Simulation summary

[r²SCAN+rVV10] KAlF4 in Cmcm: ρ_calc = 2.93 g/cc, energy above the lowest-energy combination of other phases = -16 meV per atom, E_coh = 5.06 eV per atom
[PBE] LiBeB2N3 in C2: ρ_calc = 1.95 g/cc, energy above the lowest-energy combination of other phases = 13 meV per atom, E_coh = 5.89 eV per atom
[r²SCAN+rVV10] YNiSi3 in Cmmm: ρ_calc = 4.77 g/cc, energy above the lowest-energy combination of other phases = -16 meV per atom, E_coh = 5.47 eV per atom, DOS(E_F) = 0.24 per eV per atom
[r2SCAN] Li2Se in P4/nmm: ρ_calc = 3.03 g/cc, energy above the lowest-energy combination of other phases = 78 meV per atom, E_coh = 3.25 eV per atom; vs measured: Li2Se (Fm-3m): density = 2.91 g/cm³, cohesive energy = 3.34 eV per atom (heats of formation)
[PBEsol] SnSbTe in P-3m1: ρ_calc = 6.58 g/cc, DOS(E_F) = 0.15 per eV per atom
[r2SCAN] YTh2 in I4/mmm: ρ_calc = 9.39 g/cc, energy above the lowest-energy combination of other phases = 53 meV per atom, E_coh = 5.28 eV per atom, DOS(E_F) = 1.13 per eV per atom
[r2SCAN] Sn(SeO3)2 in P-3: ρ_calc = 4.49 g/cc, energy above the lowest-energy combination of other phases = 50 meV per atom, E_coh = 3.91 eV per atom; vs measured: Sn(SeO3)2 (α, cubic, Pa-3): density = 4.534 g/cm³ (single crystal, calculated from X-ray cell)
[r2SCAN] AgTaS2 in R3m: ρ_calc = 8.08 g/cc, energy above the lowest-energy combination of other phases = 69 meV per atom, E_coh = 5.03 eV per atom, DOS(E_F) = 0.09 per eV per atom
[r²SCAN+rVV10] K2Na2BaSb2 in P-6m2: ρ_calc = 3.40 g/cc, energy above the lowest-energy combination of other phases = 26 meV per atom, E_coh = 2.47 eV per atom
[r2SCAN] Y2PtCu in Fm-3m: ρ_calc = 8.66 g/cc, energy above the lowest-energy combination of other phases = 58 meV per atom, E_coh = 5.23 eV per atom, DOS(E_F) = 0.60 per eV per atom
[r2SCAN] YC2 in Pa-3: ρ_calc = 4.18 g/cc, energy above the lowest-energy combination of other phases = 376 meV per atom, E_coh = 6.49 eV per atom, DOS(E_F) = 0.48 per eV per atom; vs measured: YC2 (I4/mmm): density = 4.58 g/cm³ (X-ray density); YC2 (tetragonal, I4/mmm): cohesive energy = 6.81 eV per atom (atomization energy from thermochemical data at 298 K)
[r2SCAN] Rb2TeO4 in P4122: ρ_calc = 4.49 g/cc, energy above the lowest-energy combination of other phases = -40 meV per atom, E_coh = 3.68 eV per atom
[r²SCAN+rVV10] Ca2PbI6 in P-31m: ρ_calc = 4.67 g/cc, energy above the lowest-energy combination of other phases = 41 meV per atom, E_coh = 3.24 eV per atom
[r²SCAN+rVV10] BiTeCl in Pnma: ρ_calc = 6.30 g/cc, energy above the lowest-energy combination of other phases = 59 meV per atom, E_coh = 2.78 eV per atom
[r²SCAN+rVV10] LiLaBiSb in Cmcm: ρ_calc = 7.16 g/cc, energy above the lowest-energy combination of other phases = 219 meV per atom, E_coh = 3.59 eV per atom, DOS(E_F) = 0.39 per eV per atom
[PBE] Hg3PbBi4 in Im-3m: ρ_calc = 11.67 g/cc, energy above the lowest-energy combination of other phases = 122 meV per atom, E_coh = 1.57 eV per atom, DOS(E_F) = 0.61 per eV per atom
[r2SCAN] CsUO3I in Cmcm: ρ_calc = 5.62 g/cc, energy above the lowest-energy combination of other phases = -9 meV per atom, E_coh = 5.41 eV per atom
[r2SCAN] Cs2SnH2Cl4 in C2/m: ρ_calc = 3.25 g/cc, energy above the lowest-energy combination of other phases = 81 meV per atom, E_coh = 2.95 eV per atom
[r²SCAN+rVV10] ordered SrBr0.5Cl1.5 in Pn-3m: ρ_calc = 3.41 g/cc, energy above the lowest-energy combination of other phases = 45 meV per atom, E_coh = 4.33 eV per atom
[r2SCAN] Hf2AlB2 in P-6m2: ρ_calc = 9.68 g/cc, energy above the lowest-energy combination of other phases = 49 meV per atom, E_coh = 6.52 eV per atom, DOS(E_F) = 0.26 per eV per atom
[r2SCAN] TiVB4 in Immm: ρ_calc = 4.84 g/cc, energy above the lowest-energy combination of other phases = 6 meV per atom, E_coh = 6.63 eV per atom, DOS(E_F) = 0.29 per eV per atom
[r2SCAN] AuIn in P63/mmc: ρ_calc = 11.58 g/cc, energy above the lowest-energy combination of other phases = -20 meV per atom, E_coh = 3.19 eV per atom, DOS(E_F) = 0.41 per eV per atom
[r²SCAN+rVV10] Li2MoO3(TeO3) in P-3: ρ_calc = 4.56 g/cc, energy above the lowest-energy combination of other phases = 30 meV per atom, E_coh = 4.82 eV per atom; vs measured: Li2MoO3(TeO3) (P21/c): density = 4.548 g/cm³ (X-ray density, X-ray structure determination)
[r2SCAN] VSiP in P4/nmm: ρ_calc = 4.61 g/cc, energy above the lowest-energy combination of other phases = 78 meV per atom, E_coh = 4.78 eV per atom, DOS(E_F) = 0.16 per eV per atom
[r2SCAN] Be2BrF3 in Ima2: ρ_calc = 2.49 g/cc, energy above the lowest-energy combination of other phases = 13 meV per atom, E_coh = 4.83 eV per atom
[r2SCAN] TiMoH4 in P4/mmm: ρ_calc = 5.78 g/cc, energy above the lowest-energy combination of other phases = 10 meV per atom, E_coh = 3.54 eV per atom, DOS(E_F) = 0.43 per eV per atom
[r²SCAN+rVV10] KLuZnTe3 in Cmcm: ρ_calc = 5.81 g/cc, E_coh = 3.67 eV per atom
[vdW-DF3-opt2] ordered Na1.25Li0.75O in P-42m: ρ_calc = 2.49 g/cc
[r²SCAN+rVV10] ZnIn2ZrS4 in P2/m: ρ_calc = 4.89 g/cc, E_coh = 4.10 eV per atom
[r2SCAN] BiTh2SbN2 in Pccm: ρ_calc = 9.40 g/cc, energy above the lowest-energy combination of other phases = 39 meV per atom, E_coh = 5.80 eV per atom, DOS(E_F) = 0.16 per eV per atom
[r²SCAN+rVV10] YB3O6 in Pbcn: ρ_calc = 3.75 g/cc, energy above the lowest-energy combination of other phases = 2 meV per atom, E_coh = 7.01 eV per atom
[r²SCAN+rVV10] Na5O2Cl in R3m: ρ_calc = 2.32 g/cc, energy above the lowest-energy combination of other phases = 94 meV per atom, E_coh = 3.06 eV per atom